Calculated properties

Calculations on the ligand transfer O* + BBr3 → O-BBr2* + Br*, which hands Br to a top In atom (originally bonded to 5 O) on bare bixbyite In2O3(111) (1.78 nm² cell) with r2SCAN+rVV10 yield a zero-point energy contribution to the adsorption energy prior to reaction of 0.03 eV. Calculations on the reaction HF(g) → HF(surface, split or whole) on hydroxylated (111) surface of bixbyite Y2O3 with 3.1 bridging OH groups per nm², following adsorption of 4.1 HF per nm² (1.94 nm² slab cell) with r2SCAN+rVV10 (remark: not checked against measurements) yield a mean energy change of the reaction on going from zero to this coverage of -2.34 eV and a coverage-averaged reaction energy, 3.1 nm⁻² → this coverage of -2.20 eV. With RPBE//rev-vdW-DF2, we obtain for the reaction SiBr4* → SiBr3* + Br* on Mo(321) (remark: it probably has a faster way to split; no saddle, as the path falls straight to the products; a reactant or product has no intact minimum) a peak energy of the proposed reaction pathway with respect to the gaseous reactant of -1.12 eV. Calculations on TiI4 on the bare tungsten (110) surface (molecularly adsorbed at 0.88 per nm²) with vdW-DF2 (remark: the same calculation in r2SCAN+rVV10 missed its lab check; partly dissociated, with a bond stretched by over 18%; at best metastable, as a reacted form is lower in r2SCAN+rVV10) yield an electronic adsorption energy ΔE_ads, exothermic negative of -3.08 eV. With r2SCAN + Landauer transport, we obtain for a rock-salt TiN(001) barrier layer of 6 atomic planes between fcc Rh(111) leads (bottom/middle/top, surface cell ratio 16:11:16, ε_max = 1.6%, in-plane rotation of close-packed rows between adjacent crystals 4° (lower interface), 4° (upper interface), twin-related leads) (remark: this method missed its lab check on sharp joins of pure metals; an idealized interface; its magnetic state is unsure; it has moments that may be an artifact) an AR of 4.16 fΩ m², a mean electron reflectivity of 90.3 % and a specific Landauer conductance (per unit area) of 0.2169 ×10¹⁵ S/m². Calculations on a free-standing (0001) film of 3 cation layers cut from wurtzite (P63mc) GaN (bare, faces named by its polarization as cut) with r2SCAN+rVV10 (remark: not checked against measurements; the film left that phase as it relaxed, and what it became depends on the search) yield an avg. N bond length (N CN = 3, positive polar face) of 1.84 Å and an average Bader charge of 3-fold coordinated N on the positive polar surface of -1.63 e. Calculations on the reaction MoO2Br2 → MoO2Br* + Br* at a full inhibitor layer of bis(dimethylamino)dimethylsilane (bound by SiMe2(NMe2)2 → SiC4H12N* + C2H6N*; 1.1 per nm²) on pristine (100) surface of TiN (lateral cell area 1.78 nm², under 10 Pa of gas) with transition-state theory on rev-vdW-DF2//r2SCAN+rVV10 (remark: not checked against measurements; from a constrained structure, not a true saddle; with estimated vibrations) yield an Arrhenius activation energy of the surface reaction starting from the adsorbed state at 400 °C of 0.36 eV, a log10 of the forward rate constant from the adsorbed state (s⁻¹) at 400 °C of 10.5, a log10(k_rev/s⁻¹) at 400 °C of 8.3 and a base-10 logarithm of the per-site forward rate in s⁻¹ at 400 °C, assuming no reverse reaction of 4.1. Calculations on the band of the C-H stretch of CH2 bonded to C and N (the 2nd highest in wavenumber of 3 such; one mode per cell) at the reacting site after the step N-H* + Hf(NEtMe)4 → N-Hf(NEtMe)3* + HNEtMe on AlN(10-10) with all Al on-top sites singly occupied by NH2 and all N on-top sites by H (0.9 nm² per periodic cell) with GGA-PBEsol (remark: the product may have lower forms) yield a harmonic frequency of 2912 cm^-1.